Computed values

Ta(110) on LaAlO3(11−20) (rhombohedral perovskite structure)
functional: r²SCAN+rVV10 with HSE06 band edges
electron barrier: 1.15 eV

single-layer PtTe$_{2}$/NbSe$_{2}$ interface
functional: r²SCAN+rVV10 with HSE06 band edges
remark: this method failed a lab check: a barrier's change between two contacts, against spectra
electron barrier: 0.972 eV
hole barrier: -0.321 eV

Pm-3m TiTc(100) on I4/mmm Sr3Ti2O7(001)
functional: r²SCAN+rVV10 with HSE06 band edges
remark: this method failed a lab check: a barrier's change between two metals on one substrate
electron barrier: 0.29 eV
hole barrier: 3.16 eV

amorphous Ga0.8Zr0.2O0.97N0.42 on 4H-SiC
functional: r²SCAN with hybrid band edges
remark: a learned potential made the glass; this method failed a lab check: barrier for electrons
electron barrier: -0.796 eV

IrO$_{2}$ contact on AlSb(110)
functional: r²SCAN with HSE06 band edges
remark: this method failed a lab check: a barrier's change between two contacts on one III–V crystal; this method failed a lab check: a barrier's change between two nitrides or other such compounds on Si or Ge
electron barrier: 1.50 eV
hole barrier: 0.07 eV

I4/mcm W5Si3(101) on C2/c Nb2O5(100)
functional: r²SCAN+rVV10 with HSE06 band edges
remark: this method failed a lab check: a barrier's change between two metals on one substrate
electron barrier: 0.42 eV
hole barrier: 3.69 eV

IrSi contact on 6H-SiC(000$\bar{1}$)
functional: r²SCAN with HSE06 band edges
remark: this method failed its lab check
electron barrier: 1.91 eV
hole barrier: 1.00 eV

TaSi2 on Si(110), with segregated Mg
functional: r²SCAN with HSE06 band edges
remark: this method failed its lab check
electron barrier: 0.25 eV
hole barrier: 0.87 eV

a-In$_{0.8}$La$_{0.2}$O$_{1.5}$/4H-SiC insulator-semiconductor interface
functional: r²SCAN with hybrid band edges
remark: a learned potential made the glass; this method failed a lab check: barrier for electrons
electron barrier: -2.093 eV

single-layer WS$_{2}$/RuO$_{2}$(110) interface
functional: r²SCAN+rVV10 with HSE06 band edges
remark: this method failed a lab check: a barrier's change between two contacts, against spectra
electron barrier: 1.494 eV
hole barrier: 0.572 eV

In on BAs(110)
functional: r²SCAN with HSE06 band edges
remark: this method failed a lab check: a barrier's change between two contacts on one III–V crystal; this method failed a lab check: a barrier's change between two nitrides or other such compounds on Si or Ge
electron barrier: 1.55 eV
hole barrier: 0.21 eV

Zr2Ga on N-terminated diamond(001)
functional: r²SCAN with HSE06 band edges
remark: this method failed its lab check
electron barrier: 3.32 eV
hole barrier: 1.98 eV